At the scalar-relativistic Hartree-Fock level, an isolated La⁰–Hf⁰ atom pair (lowest electronic state found, head-on collision, by centre-of-mass energy) (remark: not checked against measurements) shows a classical turning point at 1000 eV of 0.752 Å and a classical turning point at 3000 eV of 0.555 Å.

According to HSE06-D3//r2SCAN+rVV10, CH4 adsorbed on amorphous SiO2 with 4.1 F per nm² (coverage 0.69 per nm², intact) (remark: not checked against measurements; one small patch, and a learned potential made the glass; the surface is metastable, as it has a lower form) has an E_ad (negative values indicate attraction to the surface) of -0.24 eV.

At the r2SCAN+rVV10 level, a top Sn atom (originally bonded to 5 O) carrying 4 CH3COO (the surface has 4 H on its O atoms) on bare (110) surface of rutile SnO2 (1.29 nm² cell) (remark: a state may be metastable; crowded by its periodic images; sensitive to the slab's thickness) shows a Bader charge of the Sn atom of 2.61 e, a combined Bader charge of the ligands of -2.65 e, an outward displacement Δz of the tin atom of 3.43 Å, a shortest bond length between the Sn atom and the surface of 1.96 Å and a number of remaining Sn–surface bonds of 1.

According to PBEsol on HSE06 geometries, the model's only Al atom bonded to five O and one N in the amorphous Al2O3 in a stack of a-Al2O3/a-Si3N4 stack (remark: atoms' shifts narrowly missed their lab check; one small model of the interface; the frozen core made Al's shifts 12% off in test molecules) has an initial-state Al 2p core-level shift relative to the mean line inside amorphous Al2O3 of -0.37 eV.

According to DFT (r2SCAN), Al0.75Sc0.25N (wurtzite), Ga content 50% of cation sites (stress-free, one quasi-random Ga24Sc12Al12N48 cell, uniform polarization reversal through the layered hexagonal structure) (remark: not checked against measurements) has an activation barrier for ferroelectric switching of 246.5 meV per formula unit and an energy difference between the reversed and initial states at fixed dopant positions of 3.4 meV per formula unit.

According to optB88-vdW on rev-vdW-DF2 geometries, an ordered monolayer of the phosphonic acid C12H24F3O3P (R-PO(OH)2 → RPO3H* + ½ H2, R = 12,12,12-trifluorododecyl) on bare Ru(0001) surface (4.54 molecules per nm², 2 per cell) (remark: not checked against measurements) has a SAM formation energy per molecule vs the unfunctionalized surface and gas-phase precursor (negative if exothermic) of -3.53 eV.

According to LAK on r2SCAN geometries, an O atom (bonded to 3 In; to 4 In without the defect; 2.93 Å from the defect) at an O vacancy holding one H (charge +1; as H on metal; the missing O was bonded to 2 In and 1 Ga; nearest metals Ga at 1.8 Å, In at 2.3 Å, In at 2.4 Å, Ga at 3.3 Å and In at 3.4 Å) in amorphous InGaZnO4 with a low mass density of 5.24 g cm⁻³ (remark: such values missed their lab check; a learned potential made the glass) has a ¹⁷O quadrupole coupling constant (C_Q) of 3.67 MHz.

At the r2SCAN+rVV10 level, Mg-substituted polar orthorhombic ZrO2 with Mg on 6.25% of cation sites and 3.12% of the O sites vacant to compensate it (stress-free, one quasi-random Zr30Mg2O62 cell, single domain, axis 1 the long one and 3 along the polarization as counted from fluorite) shows a frozen-ion piezoelectric constant e33 of 0.53 C/m2, an internal-strain part of the piezoelectric stress constant e33 of -1.17 C/m2 and a C33 (clamped-ion) of 427 GPa.

According to B2GP-PLYP-D3(BJ)//ωB97X-D3(BJ), the gas-phase ion-pair formation e⁻ + BCl2(SMe) → BCl2⁺ + SMe⁻ + e⁻ (remark: not checked against measurements) has a thermochemical threshold at 0 K of 9.96 eV.

At the transition-state theory on r2SCAN+rVV10 level, the reaction [C4H10O3Si]H* + MoCl5 → [C4H10O3Si]MoCl4* + HCl at a full inhibitor layer of butyltrihydroxysilane (bound by Si(nBu)(OH)3 + OH* → SiC4H11O3* + H2O; 3.6 per nm²), less one molecule per cell, on amorphous Al2O3 with 7.2 OH/nm² (1.11 nm² cell, gas at 10 Pa) (remark: not checked against measurements; one patch of a glass that a learned potential made; the reference layer relaxed to a lower form; the slab has a lower form; with estimated vibrations) shows a lg(r_net / s⁻¹) per site, competing pathways excluded, T = 250 °C of 3.3, a lg(r_net / s⁻¹) per site, competing pathways excluded, T = 400 °C of 2.6 and a lg(r_net / s⁻¹) per site, competing pathways excluded, T = 550 °C of 2.2.

At the DFT (r2SCAN) level, an O vacancy in a stack of monoclinic HfO2(001) sandwiched between TaC(001) electrodes (4.7 Å from the electrode's outer plane at interface 2, in the monoclinic HfO2, at a site bonded to 3 Hf, 7.5×10¹³ per cm²) (remark: one site in one model; the charge is unsure) shows an equilibrium defect charge state at the electrode's Fermi level of 1 e.

According to transition-state theory on r2SCAN+rVV10, tricarbonyl(2,3-dimethylbutadiene)ruthenium adsorbed on amorphous Si3N4 surface with 4.3 NH2 nm⁻² and 4.3 NH nm⁻² (1.16 nm² cell, gas at 10 Pa) (remark: not checked against measurements; one patch of a glass that a learned potential made; the slab has a lower form) has a log10 θ_eq of the intact molecule at 250 °C, neglecting reactions of -7.3.

At the r2SCAN+rVV10 level, planar-constrained hexagonal h-GaN with 8.33% of the cations replaced by La (clamped to the wurtzite phase's (0001) plane at +1% biaxial strain, one quasi-random Ga44La4N48 cell) (remark: not checked against measurements) shows an a-axis length of 3.281 Å and a c-axis length of 5.157 Å.

According to PBEsol on HSE06 geometries, interstitial N in monoclinic ZrO2 [P21/c] (charge -2, spin 1/2, about C1 symmetry, nucleus: O with 4 Zr at 2.14 to 2.28 Å, 2.89 Å from the atom with the most spin) (remark: this charge is never the stable one) has a ¹⁷O hyperfine coupling (A_xx + A_yy + A_zz)/3 of -3.71 MHz, a ¹⁷O dipolar hyperfine coupling T (A∥ = a_iso + 2T) of -1.67 MHz, a ¹⁷O C_Q of -0.73 MHz and a net spin within the atom's Voronoi cell of 0.009 electrons.

At the PBE0-D3(BJ)//ωB97X-D3(BJ) level, gaseous GaCl2(NMe3) (name: dichloro(trimethylamine)gallium) (remark: not checked against measurements) shows a vertical ionization potential of 7.57 eV, an adiabatic ionization potential of 6.33 eV, a vertical electron affinity (VEA) of 1.14 eV, an adiabatic electron affinity (AEA) of 2.16 eV and a first VDE of the corresponding monoanion of 3.05 eV.

According to RPBE on r2SCAN+rVV10 geometries, (001)-oriented polar orthorhombic Hf0.5Zr0.5O2 (space group Pca2_1) between short-circuited (110)-oriented molybdenum electrodes (8 cation planes thick, ordered alloy, bcc Mo strained to fit the film, abrupt single-domain model, polarization counted from cubic fluorite, with Al in place of all the outermost cations and 1/2 O removed for each outermost cation at its top interface, at the bottom electrode) (remark: the same calculation in r2SCAN+rVV10 missed its lab check; includes any change in the interface's bonding) has a switching-induced shift of the electron injection barrier (P away from minus toward the electrode) of 0.08 eV.

According to optB88-vdW//rev-vdW-DF2, the surface reaction PO(ads) → O(ads) + P(ads) on Al-terminated Al3Ta(110) (remark: the same calculation in rev-vdW-DF2 missed its lab check; the saddle is mainly another motion than the bond's breaking) has an activation barrier relative to the adsorbed reactant of 0.19 eV.

According to r2SCAN-D4//ωB97X-D3(BJ), the gas-phase silylation Rh(C2H4)2Cp + SiH4 → Rh(C2H4)2(SiH3) + CpH (remark: not checked against measurements; a lower saddle may exist) has an enthalpy of the singlet transition state for step 1 of 2 relative to the separated reactants at 298 K of 127.9 kJ/mol.

At the LC-ωPBE-D3(BJ)/SMD//B3LYP-D4 level, the H3PO4-assisted hydrolysis of the Si–Si bond in the silicon cluster model SiH2(SiH3)-SiH3 in aqueous solution (3 further explicit waters, etchant at 1 mol/L, direct path with no adduct) (remark: this method missed its lab check) shows a G(reactant complex) − G(separated reactants) at 25 °C of 23.1 kJ/mol, a Gibbs energy of activation Δ‡G at 25 °C referenced to the separated reactants (Si–O bond making, Si–Si bond breaking, 3 hydrogen transfers) of 149.8 kJ/mol and a ΔG_PC relative to isolated reactants (T = 25 °C) of -23.9 kJ/mol.

According to ωB97X-D3(BJ), gaseous RhH(OAc)2⁻ (doublet, anion of: bis(acetato)hydridorhodium) has a Rh(center)–H(ligand) distance of 1.539 Å, a length of the shortest bond between central Rh and ligand O of 2.073 Å, a longest Rh–O distance from the central atom to a ligand of 2.714 Å, a smallest H–Rh–O bond angle of 88 deg, a widest angle at rhodium between Rh–H and Rh–O bonds of 157 deg and a smallest O–Rh–O bond angle of 54 deg.

At the RPBE + transition-state theory with r2SCAN vibrations level, aluminum–tungsten divacancy in Al5W [P6322] (remark: the same calculation in r2SCAN missed its lab check on diffusion in compounds; a lower path may exist; uses lower magnetic states in which it wasn't relaxed) shows a base-10 logarithm of the point-defect diffusivity (cm²/s) at 300 °C for migration within the basal plane of -31.4.

According to CCSD(T)//PBE0-D3(BJ), the gas-phase reaction MnCp(CO)2(NH3) → MnCp(CO)(NH3) + CO (remark: a ground state's spin is unsure; a large T1 diagnostic) has a bond dissociation enthalpy at 298 K of 180.0 kJ/mol.

At the ωB97M-V//ωB97X-D3(BJ) level, dissociative electron attachment to gas-phase Co(SiCl3)(CO)3 producing Co(CO)3⁻ and SiCl3 (remark: not checked against measurements; far from the other functionals; the double hybrid and the other functionals disagree) shows a thermochemical threshold at 0 K of 0.95 eV.

At the DFT (r2SCAN) level, V_Si near the interface of a pseudomorphic Si0.75Ge0.25 epilayer on Si(001) (4.8 Å into the Si0.75Ge0.25 from interface 1, at a site bonded to 4 Si) (remark: one site in one model; one charge is only metastable; the defect moves or rebonds away from this site; the same calculation in HSE06 missed its lab check) shows a Fermi level position above the Si0.75Ge0.25 VBM where the stable charge state changes between +2 and +1 of -0.25 eV.